First-principles data

[HSE06 hybrid DFT] GaOPS₃ (space group P1, triclinic), +2.4% strain applied along the [001] axis: computed smallest direct gap = 4.255 eV
[DFT (PBEsol)] BiAsO4 (space group I41/a) (remark: without LO-TO splitting): highest zone-center phonon frequency = 779 cm⁻¹
[HSE12s] CoFe₈Ni₃ (space group C2/m, monoclinic): net magnetic moment = 2.59 μB per atom
[PET-MAD-S 1.6 (machine-learned potential)] AgAl₂Pt₂Ru (space group P4̄m2, tetragonal): lowest optical phonon at the zone centre (negative if imaginary) = 80.66 cm⁻¹
[HSE06 hybrid DFT] Pb2Sn2Se2TeS (space group Cm): lattice constant a = 14.61 Å, lattice constant b = 4.330 Å, lattice constant c = 7.479 Å, density = 6.894 g/cm³, mean distance to the nearest neighbour = 2.910 Å, β of the conventional cell = 99.31 °
[PET-MAD-S 1.6+D3(BJ) (machine-learned potential)] Fr₂I₆KLa (space group Fm3̄m, cubic): formation energy = -1.96 eV per atom
[DFT (PBEsol)] O₅Sn₄ (space group I4/m, tetragonal): lowest optical phonon at the zone centre (negative if imaginary) = -272.1 cm⁻¹
[SG4] InNi₃Sn₂ (space group P6/mmm, hexagonal), -3% equibiaxial strain in (0001) (remark: without LO-TO splitting): highest zone-center phonon frequency = 292 cm⁻¹
[SevenNet-l3i5+D3(BJ) (machine-learned potential)] O₆SnTiZn₂ (space group R3, rhombohedral): formation energy = -1.99 eV per atom
[revTPSS] Al₃Ru₂ (space group I4/mmm, tetragonal), (110) plane strained biaxially by -4.5%, remaining dimensions unchanged: density of states within about 0.2 eV of the Fermi level = 0.238 states/eV per atom, energy relative to the unstrained cell = 92.23 meV/atom, mean in-plane stress, positive in tension = -27.41 GPa
[DFT (PBEsol)] Mn₆MoPt₃W₂ (space group C2/m, monoclinic): volume = 12.9 Å³ per atom
[GFN1-xTB (tight binding)] Ga2Al2As3Sb (space group Cmm2): volume = 23.9 Å³ per atom
[HSE06 hybrid DFT] F₅K₂NaRb₂ (space group C2/m, monoclinic): computed band gap = 7.92 eV
[r2SCAN meta-GGA] NbSi₆W₂ (space group Fmmm, orthorhombic): formation energy = -0.35 eV per atom
[r2SCAN meta-GGA] Al₅As₄Sb (space group I4̄, tetragonal), +1.6% strain applied along the [001] axis: mean transverse strain = -0.502 %
[PET-MAD-S 1.6+D3(BJ) (machine-learned potential)] Hf₂S₃Se (space group C2/m, monoclinic): shear modulus (Hill average) = 19.43 GPa, Young's modulus (Hill average) = 48.85 GPa, Poisson's ratio (Hill average) = 0.257
[r2SCAN meta-GGA] Ba₃O₂P₂Te₆ (space group P3̄m1, trigonal): density = 4.632 g/cm³, mean distance to the nearest neighbour = 2.264 Å, lattice constant a = 7.982 Å, lattice constant c = 8.261 Å, mean distance from the Te site to its first shell of neighbours = 2.461 Å
[r2SCAN+rVV10] AgBiBr₈Cr₂ (space group I422, tetragonal) (remark: not the ground state): formation energy = -0.94 eV per atom
[PET-OMat-S (machine-learned potential)] Zr2AuZn (space group I4/mmm): formation energy = -0.39 eV per atom
[DFT (PBEsol)] Nb2Ni3Co (space group R-3m): lowest optical phonon at the zone centre (negative if imaginary) = -38.76 cm⁻¹
[HSE06 hybrid DFT] LaNi4Zn (space group Cmmm): density of states within about 0.2 eV of the Fermi level = 0.392 states/eV per atom, shear modulus (Hill average) = 53.76 GPa, Young's modulus (Hill average) = 141.2 GPa, Poisson's ratio (Hill average) = 0.313, longitudinal speed of sound in a polycrystal = 4.872 km/s, transverse speed of sound in a polycrystal = 2.541 km/s
[QSGW] AsLaO₆Pt (space group P312, trigonal), using the LaPtSbO₆ cell parameters: computed smallest direct gap = 4.999 eV
[MACE-MPA-0 (machine-learned potential)] Cl₂La₂OS₃Sr₂ (space group Pm, monoclinic): bulk modulus = 15 GPa
[DFT (PBEsol)] Mg2CdHgZn2Te6 (space group P2): volume = 28.3 Å³ per atom
[PBEsol+D3(BJ)] As₂O₂SeSr₂Te₂ (space group C2/m, monoclinic) (remark: doubtful: it includes the strain energy of another functional's geometry): energy of mixing from Sr2As2O2Te3 and Sr2As2O2Se3 in the C2/m structure = -13.79 meV/atom
[DFT (PBEsol)] CdLa3O (space group Pm-3m) (remark: without LO-TO splitting): highest zone-center phonon frequency = 362 cm⁻¹
[r2SCAN+D4] AgMgZn₂ (space group Cmmm, orthorhombic): volume = 16.2 Å³ per atom
[r2SCAN+SOC] GaPZr₂ (space group R3̄m, rhombohedral): formation energy = -1.06 eV per atom
[HSE06 hybrid DFT] Nb₄Ta₃ (space group I4/mmm, tetragonal) (remark: without LO-TO splitting): highest zone-center phonon frequency = 201 cm⁻¹
[MN15] AlInN₄Sc₂ (space group Pm, monoclinic), +1.5% equibiaxial strain in (010): computed smallest direct gap = 4.461 eV
[DFT (PBEsol)] GaAl3As4 (space group P-3m1) (remark: without LO-TO splitting): highest zone-center phonon frequency = 349 cm⁻¹
[SevenNet-0 (machine-learned potential)] Pt6InGe (space group P4/mmm) (remark: without LO-TO splitting): highest zone-center phonon frequency = 146 cm⁻¹